Computed values

Sr5Ti4O13 (Ruddlesden-Popper), (001) film at +3% biaxial strain, space group Cmc21, the ideal Ruddlesden-Popper cell's axes a ≤ b, single domain at 0 K and fixed strain by r2SCAN+rVV10 with PBEsol's Born charges and ε∞ (remark: this method missed its lab check; the cell is polar, so this may be a frozen ferroelectric's response) → permittivity between fields of ±1 MV/cm (normal to the film) 29.9, polarization induced by 1 MV/cm (normal to the film) 2.56 μC/cm², energy density stored at 1 MV/cm (normal to the film) 1.28 J/cm³
N on O's site in amorphous InGaZnO4 of low density (5.53 g/cm³), at an O site originally bonded to Zn at 1.82 Å, Ga at 1.90 Å, In at 2.21 Å, In at 2.49 Å by HSE06 (relaxed in HSE06) (remark: a learned potential made the glass; not checked against measurements, and a related check on crystals missed; one site in one model) → transition level below conduction band (+1/0) 1.80 eV, transition level below conduction band (0/-1) 1.24 eV, transition level above valence band (+1/-1) 0.97 eV, transition level above valence band (+1/0) 0.69 eV, transition level above valence band (0/-1) 1.25 eV
(O2)_i in amorphous In–Ga–Zn–O (In:Ga:Zn = 1:1:2), at the edge of a void, where it stays an S = 1 O2 molecule at net charge 0, neither O attached to a metal atom by HSE06 hybrid DFT (remark: a learned potential made the glass; not checked against measurements, and a related check on crystals missed; one site in one model) → effective correlation energy U -0.10 eV
α-cristobalite SiO2(101) with 2.4 OSiMe3 and 2.4 OH per nm², band of the symmetric Si-C stretch of CH3 bonded to Si (mixed with the motion of the slab's own bonds; 4 modes per cell), 1.6 nm² cell by rev-vdW-DF2 (remark: one of several forms of this termination) → mean length of the stretching bonds 1.871 Å
(2×2)-O/Ru(0001) (0.25 ML, hcp hollow), surface O atom (bonded to 3 Ru, and to Al of the adsorbate; 0.1 Å above the adsorbate-free surface's top heavy atom) beside intact adsorbed Al(NMe2)3, adsorbed at an areal density of 0.99/nm² by PBEsol ΔSCF on r2SCAN+rVV10 geometries (remark: its lab check passed, but had no case like this) → core-level O 1s binding energy (from the Fermi level, calibrated to one measured line) 531.11 eV
clean (100) face of TiN versus amorphous Si3N4 carrying 4.3 NH2 and 4.3 NH groups per square nanometer, initial uptake of bis(ethylcyclopentadienyl)ruthenium after the inhibitor N,N-dimethylaniline (100 Pa; a layer with a one-molecule gap in each cell wherever it stays), partial pressure of the precursor: 10 Pa by transition-state theory on rev-vdW-DF2//r2SCAN+rVV10 (no better than guessing on published processes) (remark: this method missed its lab check on sticking probabilities; first steps on ideal surfaces, not a film's selectivity; one patch of a glass that a learned potential made; the limits are for a further step that takes 1 s or no time; the slab has a lower form; this approach missed its lab check on selectivity) → lower limit of log10 of the uptake rate on TiN(100) over that on Si3N4 (150 °C) 14.8, lower limit of log10 of the uptake rate on TiN(100) over that on Si3N4 (250 °C) 12.1, lower limit of log10 of the uptake rate on TiN(100) over that on Si3N4 (350 °C) 10.2, upper limit of log10 of the uptake rate on TiN(100) over that on Si3N4 (150 °C) 18.7, upper limit of log10 of the uptake rate on TiN(100) over that on Si3N4 (250 °C) 15.2, upper limit of log10 of the uptake rate on TiN(100) over that on Si3N4 (350 °C) 12.9
reaction Co(CO)3(NO)* → Co(CO)3* + NO* on Co/Si-terminated CoSi(100) precovered with 6.8 Cl per nm², 1.17 nm² of surface per periodic cell by optB88-vdW//rev-vdW-DF2 (remark: the same calculation in rev-vdW-DF2 missed its lab check on clean surfaces' barriers; the surface itself rearranges; the layer rearranges into a higher form than its reference, and a lower one may exist; the clean surface's value is doubtful) → energy of the transition state less that on the clean surface, both relative to the gas 1.95 eV
bare Mo(110), reaction Mo(PhEt)2 → C16H19Mo* + H* (by C-H scission; Mo(PhEt)2 = bis(ethylbenzene)molybdenum) at a full inhibitor layer of trimethoxy(propyl)silane (bound by Si(nPr)(OMe)3 → SiC5H13O2* + CH2O* + ½ H2; 2.0 per nm²), 1.54 nm² cell by r2SCAN+rVV10 (remark: an unconfirmed saddle) → Bader charge of the reacting C atom at the transition state -0.29 e, Bader charge of the reacting H atom at the transition state -0.26 e